First-principles data

r2SCAN on r2SCAN+rVV10 geometries predicts that a surface Ru atom (bonded to 9 Ru, and to Cl of the adsorbate; level with the adsorbate-free surface's top heavy atom; one of 2 alike) beside intact adsorbed SiMe2Cl2 on bare Ru(0001) (coverage 0.99 per nm²) (remark: at best metastable, as a reacted form is lower) has an atoms-in-molecules (AIM) charge on Ru in the ground state of 0.02 e and a Bader atomic charge q(Ru) in the core-hole final state, hole charge counted of -0.25 e.